Calculated properties

rev-vdW-DF2 predicts that the reaction Al(acac)Cl2* → AlCl2* + acac* on Al/Cu-terminated η2-CuAl(001) (axes b < c < a) (acac: acetylacetonate) (remark: the saddle has no imaginary mode on a rigid slab; the barrier may be too low, as DFT didn't follow the whole path) has a r(Al···O) of the scissile bond in the transition structure of 2.85 Å, a Bader charge on the adsorbate in the transition state (net) of -2.11 e and a zero-point energy correction to the forward activation energy of -0.04 eV.